{"formula": "AgCu2Bi4", "sg": "R-3m", "case": "at 1.5 GPa", "xc": "HSE06 hybrid DFT", "calculated energy band gap [eV]": 0.0}
{"formula": "Al2NP", "sg": "R3m", "case": "under 8 GPa pressure", "xc": "sX-LDA", "calculated energy band gap [eV]": 0.0}